First-principles data

crystal  space group  system  method  calculated band-gap energy [eV]
KPdH  Cmcm  (100) surface, 10.9 Å film  DFT-HSE06  1.65
NiHfAs2  -  (100) film, about 10 Å thick (on the ordered crystal's own axes), with Bi for the outermost As  MS-B86bl  0.00